Simulation summary

At the SevenNet-l3i5 (machine-learned potential) level, NiPtCu8 (space group P2/m, monoclinic) shows a bulk modulus of 160 GPa. At the DFT-PBEsol level, AgBC4PN3 (space group R3m, rhombohedral) shows a bulk modulus of 42 GPa. At the DFT-PBEsol level, Sr2CdO2ClBr (space group I4mm) shows a bulk modulus of 60 GPa. According to PET-OMAD-S (machine-learned potential), AuAs (space group Cmcm, orthorhombic) has a bulk modulus of 75 GPa. According to LC-ωPBE, RbK3Na2P2 (space group P3m1, trigonal) has a bulk modulus of 20 GPa. At the rVV10 level, Pt2Pd2Te6SeS (space group Cm, monoclinic) shows a bulk modulus of 58 GPa. According to DFT-PBEsol, In2GaAlSb4 (space group I-42m, tetragonal) has a bulk modulus of 47 GPa. At the DFT-PBEsol level, Ba4CaTe5 (space group R-3m, rhombohedral) shows a bulk modulus of 34 GPa. According to HSE12s, Nb4CoIr3 (space group I4/mmm) has a bulk modulus of 265 GPa. At the DFT-PBEsol level, Hg2Pd3 (space group C2/m, monoclinic) shows a bulk modulus of 155 GPa. At the DFT-PBEsol level, RhNiSi4 (space group R-3m, rhombohedral) shows a bulk modulus of 169 GPa. At the DFT-PBEsol level, Ti2ZrC (space group C2/m, monoclinic) shows a bulk modulus of 123 GPa. According to HISS+SOC, Cs2Ca2SbBi (space group P4mm, tetragonal) has a bulk modulus of 17 GPa. According to DFT-PBEsol, Zr2VTa (space group R-3m) (remark: not the ground state) has a bulk modulus of 124 GPa. According to SevenNet-l3i5 (machine-learned potential), ScSb3S6 (space group R-3, rhombohedral) has a bulk modulus of 26 GPa. According to DFT-PBEsol, Zr2InMg (space group P4/mmm, tetragonal) has a bulk modulus of 82 GPa. According to DFT-HSE06, Zr2AuAs4 (space group P-4m2, tetragonal) has a bulk modulus of 117 GPa. At the DFT-PBEsol level, BeOsSi (space group I4mm, tetragonal) shows a bulk modulus of 254 GPa. According to DFT-PBEsol, Cs2SrPbBi2 (space group P-4m2, tetragonal) has a bulk modulus of 16 GPa. At the PET-MAD-S 1.6 (machine-learned potential) level, Al5Sb3Se3 (space group Pmm2, orthorhombic) shows a bulk modulus of 36 GPa. At the DFT-PBEsol level, BaSr3Mg2Sb4 (space group Cm, monoclinic) shows a bulk modulus of 34 GPa. At the PET-OMat-S+D3(BJ) (machine-learned potential) level, Al7NP3As3 (space group R3m, rhombohedral) shows a bulk modulus of 85 GPa. At the Stillinger-Weber (force field) level, Zn4SSe2Te (space group I-4, tetragonal) shows a bulk modulus of 76 GPa. At the DFT-PBEsol level, Al6P5Sb (space group P3m1) shows a bulk modulus of 79 GPa.